First-principles data

r2SCAN+SOC gives CsCl-type NiMn a magnetization M of 2.41 μ_B/atom.
hybrid DFT (HSE06) predicts that MnRh₂Al₃ (space group P4/mmm) (+2% biaxial strain in the (110) plane) has a magnetization M of 0.53 μ_B/atom.
DFT (r2SCAN) predicts that Co₅Li (space group P4/mmm) has a magnetization M of 1.48 μ_B/atom.
DFT (r2SCAN) gives Fe₄Ag₅ (space group I4/mmm) (on the lattice of Fe4Pt5) a magnetization M of 1.25 μ_B/atom.
DFT-PBEsol predicts that MgCu₂VTe₄ (space group I4̄2m) has a magnetization M of 0.12 μ_B/atom.
HISS gives RuCo2GeSi2 (space group P4mm) a magnetization M of 0.33 μ_B/atom.
DFT (r2SCAN) predicts that CsErS₂ (space group R3̄m) has a magnetization M of 0.75 μ_B/atom.
DFT (r2SCAN) gives InGaAlVAs4 (space group Pm) (+0.8% uniaxial strain along [100]) a magnetization M of 0.25 μ_B/atom.
DFT-PBEsol gives NiCo₂GeSi₂ (space group P4mm) a magnetization M of 0.02 μ_B/atom.
TASK gives CsNaMoCl6 (space group P312) (+2.4% biaxial strain in the (0001) plane, other dimensions held) a magnetization M of 0.22 μ_B/atom.
HSEsol predicts that FeMn₃Al₂ (space group P4/mmm) has a magnetization M of 2.34 μ_B/atom.
LDA (VWN) predicts that VFePtPd (space group I4̄m2) (remark: doubtful) has a magnetization M of 0.38 μ_B/atom.